Simulation summary

PBEsol on rescaled r²SCAN geometries gives an unsupported Ø 1.32 nm nanowire with [100] axial orientation, made of cubic Ta (elemental tantalum) in Im3̄m, #229 (longitudinal transport at 300 K, 25 atoms per period) (remark: not checked against measurements; functionals differ widely on its moments) a ballistic Landauer conductance at μ − E_F = -0.2 eV of 25.1 G₀, a ballistic Landauer conductance at μ − E_F = -0.1 eV of 27.6 G₀, a ballistic Landauer conductance at μ − E_F = +0.1 eV of 23.1 G₀ and a ballistic Landauer conductance at μ − E_F = +0.2 eV of 21.3 G₀.